PBEsol on r2SCAN+rVV10 geometries run on tetragonal PbTiO₃(001) thin film (space group P4mm) with iridium (001) top and bottom electrodes shorted together, film of 16 cation layers, bottom termination TiO₂, top termination PbO, face-centred cubic Ir electrodes matched to the film lattice, ideal abrupt interfaces, single-domain (remark: not checked against measurements) finished: energy asymmetry between the polar states, E(Pup) − E(P_down) = -0.93 J/m2
PBEsol with a finer k-mesh on r2SCAN+rVV10 geometries run on Pca2_1 Hf₀.₅Zr₀.₅O₂(001) ferroelectric capacitor with Si-terminated CoSi₂(001) electrodes under short-circuit boundary conditions, 8 cation planes thick, ordered alloy, fluorite-type CoSi2 strained to fit the film, abrupt single-domain model, polarization counted from cubic fluorite, with 1/2 O removed and 1/2 F added for each outermost cation at its top interface (remark: not checked against measurements; the electrode is strained by up to 5.1%) finished: energy asymmetry between the polar states, E(Pup) − E(P_down) = -0.12 J/m2